Q: What does r2SCAN give for orthorhombic Sc2PbSb (scandium lead antimonide) [Cmcm]?
A: The V/N is 25.4 Å3/atom.

Q: What does r2SCAN give for orthorhombic intermetallic Ir5Ni [Cmmm]?
A: The V/N is 13.8 Å3/atom.